{"formula": "Pt2NiMg", "sg": "I4/mmm", "xc": "r²SCAN", "saturation magnetic polarisation Js [T]": 0.28, "degree of spin polarisation at the Fermi energy [%]": -57}
{"formula": "CoC2N4H2", "sg": "Pnnm", "xc": "r²SCAN", "saturation magnetic polarisation Js [T]": 0.38}
{"formula": "IrNiCaGe2", "sg": "I-4m2", "xc": "r²SCAN", "saturation magnetic polarisation Js [T]": 0.066, "degree of spin polarisation at the Fermi energy [%]": 20}
{"formula": "Cu6AlO8Cl", "sg": "R-3m", "xc": "r²SCAN", "saturation magnetic polarisation Js [T]": 0.26, "degree of spin polarisation at the Fermi energy [%]": 44}
{"formula": "OsTl3K2O6", "sg": "C2/m", "xc": "r²SCAN", "saturation magnetic polarisation Js [T]": 0.056, "degree of spin polarisation at the Fermi energy [%]": 100}
{"formula": "MnFePt4Ga2", "sg": "P4/mmm", "xc": "r²SCAN", "saturation magnetic polarisation Js [T]": 0.79, "degree of spin polarisation at the Fermi energy [%]": -49}
{"formula": "(NH4)2MnF6", "sg": "P63mc", "xc": "r²SCAN+U+rVV10", "saturation magnetic polarisation Js [T]": 0.26}
{"formula": "InCs2F6", "sg": "P63mc", "xc": "r²SCAN", "saturation magnetic polarisation Js [T]": 0.064, "degree of spin polarisation at the Fermi energy [%]": -100}